Calculated properties

Sc2O3 (scandium oxide) (#33) / DD-r2SCANH / minimum direct energy gap less the fundamental gap with the dielectric-dependent hybrid DD-r²SCANH 0.05 eV
Cs5TlSc2B4O12 (#164) / DD-r2SCANH with spin-orbit coupling / minimum direct energy gap less the fundamental gap with the dielectric-dependent hybrid DD-r²SCANH 0.00 eV
Al2Mg3CaNa2S8 (#1) / DD-r2SCANH / minimum direct energy gap less the fundamental gap with the dielectric-dependent hybrid DD-r²SCANH 0.09 eV
defect chalcopyrite mercury gallium selenide (#82) / DD-r2SCANH with spin-orbit coupling / minimum direct energy gap less the fundamental gap with the dielectric-dependent hybrid DD-r²SCANH 0.00 eV
ZrThSe6 (#6) / DD-r2SCANH with spin-orbit coupling / minimum direct energy gap less the fundamental gap with the dielectric-dependent hybrid DD-r²SCANH 0.14 eV
Hf2La2O5S2 (#139) / DD-r2SCANH with spin-orbit coupling / minimum direct energy gap less the fundamental gap with the dielectric-dependent hybrid DD-r²SCANH 0.00 eV
KMgPO4 (potassium magnesium phosphate) (#4) / DD-r2SCANH / minimum direct energy gap less the fundamental gap with the dielectric-dependent hybrid DD-r²SCANH 0.00 eV
Sn2Rh3TiZr2Li3Ge (#119) / DD-r2SCANH with spin-orbit coupling / minimum direct energy gap less the fundamental gap with the dielectric-dependent hybrid DD-r²SCANH 0.18 eV
W3Mg2O8 (#186) / DD-r2SCANH with spin-orbit coupling / minimum direct energy gap less the fundamental gap with the dielectric-dependent hybrid DD-r²SCANH 0.07 eV
CsSbP2S6 (P3) / DD-r2SCANH with spin-orbit coupling / minimum direct energy gap less the fundamental gap with the dielectric-dependent hybrid DD-r²SCANH 0.42 eV
InZnLiAsP (#156) / DD-r2SCANH with spin-orbit coupling / minimum direct energy gap less the fundamental gap with the dielectric-dependent hybrid DD-r²SCANH 0.00 eV
c-indium oxide / DD-r2SCANH with spin-orbit coupling / minimum direct energy gap less the fundamental gap with the dielectric-dependent hybrid DD-r²SCANH 0.00 eV
LiGeBS4 (#82) / DD-r2SCANH with spin-orbit coupling / minimum direct energy gap less the fundamental gap with the dielectric-dependent hybrid DD-r²SCANH 0.41 eV
SrWO4 (strontium tungstate) (#14) / DD-r2SCANH with spin-orbit coupling / minimum direct energy gap less the fundamental gap with the dielectric-dependent hybrid DD-r²SCANH 0.06 eV
HfCs2O3 (#63) / DD-r2SCANH with spin-orbit coupling / minimum direct energy gap less the fundamental gap with the dielectric-dependent hybrid DD-r²SCANH 0.01 eV
RaZrO3 (Pm-3m) / DD-r2SCANH with spin-orbit coupling / minimum direct energy gap less the fundamental gap with the dielectric-dependent hybrid DD-r²SCANH 0.02 eV
AlLaF6 (#166) / DD-r2SCANH with spin-orbit coupling / minimum direct energy gap less the fundamental gap with the dielectric-dependent hybrid DD-r²SCANH 0.40 eV
BeAl2Se4 (I-4) / DD-r2SCANH with spin-orbit coupling / minimum direct energy gap less the fundamental gap with the dielectric-dependent hybrid DD-r²SCANH 0.00 eV
AuCs3Si4 (#59) / DD-r2SCANH with spin-orbit coupling / minimum direct energy gap less the fundamental gap with the dielectric-dependent hybrid DD-r²SCANH 0.13 eV
BeTe (beryllium telluride) (#186) / DD-r2SCANH with spin-orbit coupling / minimum direct energy gap less the fundamental gap with the dielectric-dependent hybrid DD-r²SCANH 0.84 eV
ZnMg2As2 (#43) / DD-r2SCANH with spin-orbit coupling / minimum direct energy gap less the fundamental gap with the dielectric-dependent hybrid DD-r²SCANH 0.00 eV
HfRaO3 (#221) / DD-r2SCANH with spin-orbit coupling / minimum direct energy gap less the fundamental gap with the dielectric-dependent hybrid DD-r²SCANH 0.00 eV
KTe2O6 (#166) / DD-r2SCANH with spin-orbit coupling / minimum direct energy gap less the fundamental gap with the dielectric-dependent hybrid DD-r²SCANH 0.00 eV
BiVO4 (bismuth vanadate) (#121) / DD-r2SCANH with spin-orbit coupling / minimum direct energy gap less the fundamental gap with the dielectric-dependent hybrid DD-r²SCANH 0.19 eV